Calculated properties

According to r2SCAN+rVV10, monoclinic Tl$_{2}$GeS$_{3}$ (No. 12) has a Tl 6s electron count per atom (filled states) of 1.8, a thallium 6s band centre (filled states only, valence band top at zero) of -4.25 eV, a Tl 6p electron count per atom (filled states) of 1.0, a Ge 4s electron count per atom (filled states) of 1.2, a germanium 4s band centre (filled states only, valence band top at zero) of -10.22 eV and a Ge 4p electron count per atom (filled states) of 2.2.